First-principles data

## SiH4(a) → SiH3(a) + H(a) on the Mo(321) surface with a preadsorbed chlorine density of 7.2 atoms/nm², surface cell area 1.11 nm²
optB88-vdW//rev-vdW-DF2 results
remark: the same calculation in rev-vdW-DF2 missed its lab check on clean surfaces' barriers; the clean surface's value is doubtful
transition-state energy relative to that on the clean surface, both referenced to the gas phase: 1.32 eV